First-principles data

1. SrCo2As2 (space group I4/mmm, tetragonal), +6.75% [001]/[110] shear strain: DFT (PBEsol) mean NN distance 2.452 angstrom, minimum first-shell coordination distance d_min of Co 2.293 angstrom, maximum distance from Co to its first-shell neighbors 2.315 angstrom
2. AgInBr2 (space group P-3m1, trigonal), (0001) in-plane biaxial strain of +4.5%, no out-of-plane cell relaxation: B3LYP computed bandgap 2.8 eV